crystal  case  functional  V–C distance for the 2 nearest C atoms among the neighbors of V and of its initial site [Å]  V–C bond-stretching force constant k (2 closest C among the neighbours of V and of its original site) [eV/Å²]  interatomic distance from V to its 3rd nearest C among the neighbours of V and of its original site [Å]  V–C bond-stretching force constant (3rd closest C atom among the neighbours of V and of its original site) [eV/Å²]  shortest V–Si distance among the neighbors of V and of its initial site [Å]  radial force constant for the shortest V–Si contact (counting Si atoms neighbouring V or its unrelaxed site) [eV/Å²]
β-carborundum  vanadium dopant on a C site, charge state +1, 2 unpaired electrons, off-site V resembling a vacancy-interstitial pair  DFT (r2SCAN)  2.15  6.2  2.18  6.0  2.22  14.0